Calculated properties

Formula & Space group & System & Theory & C$_Q$(⁶⁹Ga) [MHz] & η & Site spin magnetisation (Voronoi-cell integration) [electrons] & l = 0 projected spin population in the atom's PAW sphere [electrons] & Integrated p spin density inside the atomic PAW sphere [electrons] \\
\hline
wurtzite GaN & P63mc & interstitial Co, charge +1, spin 1, about C3v symmetry, nucleus: Ga with 4 N at 1.94 to 1.97 Å, 3.98 Å from the atom with the most spin, mean of 3 alike & HSE & 8.15 & 0.15 & 0.005 & 0.001 & 0.003 \\